PET-OMat-S (machine-learned potential) gives Pd7Si [Fm-3m] (remark: without LO-TO splitting) a highest zone-center phonon of 239 cm-1.